DFT results

O vacancy with added NH near the interface of amorphous HfO$_{2}$ on amorphous In$_{2}$O$_{3}$, 0.0 Å from interface 1 on the amorphous HfO$_{2}$ side
functional: hybrid DFT (HSE06)
remark: one site in one model; one charge is only metastable; the glass itself may hold the carrier; the passivant doesn't stay bonded at the defect; the defect moves or rebonds away from this site; a nearby site is lower; a lower state of another sort isn't counted; includes a wider rearrangement of the stack; its depth differs with its charge; this method missed its lab check
transition level above valence band of amorphous In2O3 (+5/+4): 2.34 eV